At the RPBE level, a single Mo adatom on Ru(0001) (remark: the same calculation in r2SCAN+rVV10 missed its lab check on metal adatoms) shows an adsorption energy referenced to the isolated gas-phase atom (negative if bound) of -4.798 eV. At the RPBE level, an isolated Mo adatom on Ta(110) whose top layer contains Cu at a fraction of 1/4 (remark: the same calculation in r2SCAN+rVV10 missed its lab check on metal adatoms; the added element's arrangement is assumed) shows an adsorption energy referenced to the isolated gas-phase atom (negative if bound) of -4.465 eV. At the RPBE level, an isolated Ru adatom on W(110) whose top layer contains In at a fraction of 1/4 (remark: the same calculation in r2SCAN+rVV10 missed its lab check on metal adatoms; the added element's arrangement is assumed) shows an adsorption energy referenced to the isolated gas-phase atom (negative if bound) of -5.654 eV. According to r2SCAN+rVV10, one Co atom adsorbed on two epitaxial Co monolayers constrained to the in-plane lattice of their Cu(100) substrate (remark: this method missed its lab check on metal adatoms; the added element's arrangement is assumed) has an adsorption energy referenced to the isolated gas-phase atom (negative if bound) of -4.001 eV. According to RPBE, a single Mg adatom on Mo(110) (remark: the same calculation in r2SCAN+rVV10 missed its lab check on metal adatoms) has an adsorption energy referenced to the isolated gas-phase atom (negative if bound) of -1.680 eV. At the DFT (PBEsol) level, a single Ir adatom on Ir(111) with Zn in a quarter of its top layer (remark: the same calculation in r2SCAN+rVV10 missed its lab check on metal adatoms; the added element's arrangement is assumed) shows an adsorption energy referenced to the isolated gas-phase atom (negative if bound) of -6.635 eV. According to HSE06+D3(BJ)//r2SCAN+rVV10, an adsorbed Ru monomer on fully F-capped Si(111) (one F per topmost Si) (remark: the same calculation in r2SCAN+rVV10 missed its lab check on metal adatoms; it lies within the top layers, so is no ordinary adatom; may depend on the cell and k-mesh; an idealized termination) has an adsorption energy referenced to the isolated gas-phase atom (negative if bound) of -3.803 eV. According to RPBE, a single Ru adatom on bare C54-TiSi2(001) (remark: the same calculation in r2SCAN+rVV10 missed its lab check on metal adatoms; the adatom is metastable, as it's lower once it enters or rearranges the surface; the thin slab distorts; the surface is metastable, as it has a lower form) has an adsorption energy referenced to the isolated gas-phase atom (negative if bound) of -5.786 eV. At the RPBE level, an isolated Rh adatom on Rh(111) biaxially stretched by 3% (remark: the same calculation in r2SCAN+rVV10 missed its lab check on metal adatoms; the program warned about an electronic state; functionals disagree on its spin) shows an adsorption energy referenced to the isolated gas-phase atom (negative if bound) of -3.840 eV. At the HSE06+D3(BJ)//r2SCAN+rVV10 level, a lone gold adatom on monolayer WSe$_2$ (remark: the same calculation in r2SCAN+rVV10 missed its lab check on metal adatoms) shows an adsorption energy referenced to the isolated gas-phase atom (negative if bound) of -0.938 eV.